ωB97X-D3(BJ) gives the reactant complex of the gas-phase protolysis MgCp2 + CH3OH → Mg(CH3O)Cp + CpH (singlet) a ΔS(298 K, 1 bar) relative to separated reactants of -139.3 J/(mol K) and a sum of Hirshfeld charges on the atoms of the first reactant of -0.12 e.
r2SCAN meta-GGA predicts that a Cd substitutional on Pb (Cd_Pb) in PZT 50/50 (space group R3m) (site 3a, first coordination shell 9 × O, average site–O distance 2.77 Å) (remark: this charge state isn't settled) has a dNN(Cd–O) at q = +2 of 2.24 Å, a displacement of Cd from the lattice site in charge state +2 of 0.38 Å, a dNN(Cd–O) at q = 0 of 2.32 Å, a displacement of Cd from the lattice site in charge state 0 of 0.31 Å, a dNN(Cd–O) at q = -2 of 2.87 Å and a displacement of Cd from the lattice site in charge state -2 of 0.26 Å.
binary-encounter-Bethe (BEB) theory on Hartree-Fock orbitals with an ωB97M-V threshold gives gaseous Fe(CO)2(NO)2 (name: dicarbonyldinitrosyliron) (remark: not checked against measurements; its ionization threshold is unsure; spin-contaminated) a total ionization cross section at an incident electron energy of 10 eV of 0.111 Å², a total ionization cross section at an incident electron energy of 12 eV of 0.433 Å², a total ionization cross section at an incident electron energy of 15 eV of 1.06 Å², a total ionization cross section at an incident electron energy of 20 eV of 2.47 Å², a total ionization cross section at an incident electron energy of 30 eV of 6.16 Å² and a total ionization cross section at an incident electron energy of 50 eV of 10.3 Å².
DFT (PBEsol) predicts that a single molybdenum adatom at a close-packed step of Pd(100) (remark: the adatom is metastable, as it's lower once it enters or rearranges the surface) has an adatom energy at the step bottom relative to the terrace of -0.495 eV.
B2GP-PLYP-D3(BJ)//ωB97X-D3(BJ) predicts that the gas-phase dissociative electron attachment e⁻ + Zr(OMe)3(OSiMe3) → Zr(OMe)2(OSiMe3)⁻ + OCH3 (remark: not checked against measurements) has a minimum energy thermochemically required for the reaction at 0 K of 4.56 eV.
B2GP-PLYP-D3(BJ)//ωB97X-D3(BJ) gives the gas-phase ion-pair formation e⁻ + NbF5(PMe3) → NbF5⁻ + PMe3⁺ + e⁻ (remark: not checked against measurements) a minimum energy thermochemically required for the reaction at 0 K of 7.09 eV.
r2SCAN+rVV10//rev-vdW-DF2 predicts that the reaction MoH* + H* → Mo* + H2* on Mo/Si-terminated tetragonal MoSi2(110) (remark: the same calculation in rev-vdW-DF2 missed its lab check) has a barrier height from the separately adsorbed reactants of 0.38 eV.
rev-vdW-DF2 gives CHCF2/Ir(100) a d_min(C–Ir), adsorbate C to surface Ir of 2.07 Å, an intra-adsorbate C–H bond length of 1.10 Å, a C–C bond distance in the adsorbate of 1.50 Å and a longest C–F bond in the adsorbed species of 1.43 Å.